DFT results

clean InN(0001)-2×2 with In adatoms, reaction C3H8(g) → CH(CH3)2* + H* (dissociative adsorption; CH(CH3)2 goes to the In adatom and H to the In rest atom) at an adatom and the nearest rest atom (bare In and bare In), 1.30 nm² cell | RPBE//r2SCAN+rVV10 (remark: r2SCAN+rVV10 missed its lab check on barriers; the path was followed in a higher electronic state) | activation energy for the back reaction: 1.59 eV
Ge(111) with every top Ge atom bearing a single F, etch step Cl2(g) → Cl (on a further Ge) + Cl (on a further Ge), with the surface's Ge-Ge and Ge-Ge parted, and Ge-F formed (the first reaction of Cl2 near the Ge-Ge back bond of (*Ge)GeF3; once the site has reacted with 2 F2), periodic surface cell, 1.25 nm² in area | rev-vdW-DF2//r2SCAN+rVV10 (remark: r2SCAN+rVV10 missed its lab check on barriers; a ligand bridges two atoms, which the equation doesn't show; an adsorbed atom starts beneath the surface; another bond may react more easily) | energy barrier for the back reaction: 1.77 eV
a Si dangling bond (backed by two O and one Si) near the interface of SiO2 on Si0.75Ge0.25(110) strained to Si, 1.4 Å into the amorphous SiO2 from interface 1, total charge 0, reaction: Si• + NH3 → Si-NH2 + H | HSE06 (remark: one path at one site in one model; the bonds that change differ from those named; the released atom ends up bonded, not free; only one step of a longer route, starting from an intermediate; not checked against measurements) | barrier height for the reverse reaction: 0.56 eV
pristine Mo(110) surface, reaction Hf(NMe2)4 → Hf(NMe2)3* + NMe2* (dissociative adsorption), slab model with a 1.12 nm² lateral cell | rev-vdW-DF2//r2SCAN+rVV10 (remark: r2SCAN+rVV10 missed its lab check on barriers; a higher saddle may lie on the way; the saddle covers only a later part of the step; the saddle covers only part of the step) | activation energy for the back reaction: 0.63 eV
GaN(0001), with three Cl for every four top Ga atoms, etch step *GaCl + *N + HF(g) + HF(g) → *GaCl-F + *N-H + HF(g), where F is shared with Ga and Ga (HF splitting its H-F bond over GaCl and N, with a second HF as the proton's relay), at a site where one N atom starts bonded to Ga at 1.93, Ga at 1.94, Ga at 1.95, Ga at 1.98 Å, 1.05 nm² cell | HSE06-D3(BJ)//r2SCAN+rVV10 (remark: not checked against measurements; a higher saddle may lie on the way; other bonds change too; the polar slab has an unscreened field; the product isn't quite the equation's; the saddle covers only a later part of the step; the saddle covers only part of the step) | reverse activation barrier relative to an intermediate: 0.77 eV
LaF3(0001), ligand transfer F* + MoO2Cl2 → Cl* + MoO2FCl, which hands Cl to a top La atom (originally bonded to 9 F), 1.33 nm² cell | r2SCAN+rVV10 (remark: this method missed its lab check on barriers; a higher saddle may lie on the way; a lower path may exist; other bonds change too) | E<sub>a</sub>,rev (from the adsorbed products): 0.21 eV
chlorine-treated α-Al<sub>2</sub>O<sub>3</sub>(0001) carrying 5.1 terminal Cl/nm² and 5.1 bridging OH/nm², reaction O-H* + Ti(OiPr)4 → O-Ti(OiPr)3* + iPrOH (first ligand exchange), slab model with a 1.37 nm² lateral cell | rev-vdW-DF2//r2SCAN+rVV10 (remark: r2SCAN+rVV10 missed its lab check on barriers; a higher saddle may lie on the way; a lower path may exist; the saddle covers only a later part of the step; the saddle covers only part of the step) | activation energy of the reverse reaction starting from the adsorbed products: 2.00 eV
α-cristobalite SiO<sub>2</sub>(101) surface with a single-silanol density of 4.9 nm⁻², reaction O-GaEt2* + O3 → O-GaEt(OOOEt)* (oxidant's insertion; following O-H* + GaEt3 → O-GaEt2* + C2H6; the grafted Ga is bonded to one O and one OH of the surface), slab model with a 1.63 nm² lateral cell | RPBE//r2SCAN+rVV10 (remark: not checked against measurements; a barrierless path may exist; a higher saddle may lie on the way; one determinant describes ozone poorly; the saddle covers only a later part of the step; the saddle covers only part of the step) | activation energy for the back reaction: 2.29 eV
amorphous InGaZnO4 with 6.9 OH per nm², reaction O-H* + Ta(NMe2)5 → O-Ta(NMe2)4* + HNMe2 (first ligand exchange), 1.16 nm² cell | rev-vdW-DF2//r2SCAN+rVV10 (remark: r2SCAN+rVV10 missed its lab check on barriers; a barrierless path may exist; crowded by its periodic images; one patch of a glass that a learned potential made; other bonds change too; the saddle may be that of another motion) | activation energy of the reverse reaction starting from the adsorbed products: 1.34 eV
β-Si<sub>3</sub>N<sub>4</sub>(0001) slab covered with 6.0 F/nm² and 6.0 NH/nm², etch step (*N)2SiF2 + H2O(g) → (*N)SiF2(OH) + *NH (H2O breaking the Si-N back bond; once the site has reacted with 1 HF; the site also has a dative bond to *NH2), simulation box with 1.50 nm² in-plane area | r2SCAN+rVV10 (remark: this method missed its lab check on barriers; a higher saddle may lie on the way; a lower path may exist; other bonds change too) | energy barrier for the reverse reaction: 1.90 eV
otherwise H-covered diamond(111), reaction CH3* + H* → CH4(g) (recombinative desorption) at two neighbouring top atoms (C-CH3 and C-H), 0.88 nm² cell | r2SCAN+rVV10 (remark: this method missed its lab check on barriers; a spin crossing wasn't calculated; a structure isn't fully relaxed) | E<sub>a</sub>,rev (from adsorbed products): 0.62 eV
O-vacancy defect near the HfO<sub>2</sub>(100) (orthorhombic)/SiO<sub>2</sub> (amorphous) interface, 1.8 Å into the orthorhombic HfO2 from interface 1, total charge 0, reaction: the O vacancy + H2 → 2 H on its cations | RPBE (remark: one path at one site in one model; an end point may not be fully relaxed; more than one step, with one saddle converged; the path dips below its end; not checked against measurements) | barrier height for the reverse reaction: 1.44 eV
threefold-coordinated Ga atom with one dangling bond and three As neighbours, near the interface between Al<sub>2</sub>O<sub>3</sub> and In<sub>0.5</sub>Ga<sub>0.5</sub>As(110), 1.2 Å into the In0.5Ga0.5As from interface 1, the upper (110) face of In0.5Ga0.5As against Al2O3, total charge 0, reaction: Ga-H + H2O → Ga-OH + H2 | r2SCAN+rVV10 (remark: one path at one site in one model; the products have a lower arrangement; not checked against measurements) | barrier height for the reverse reaction: 0.86 eV | reaction energy: -0.04 eV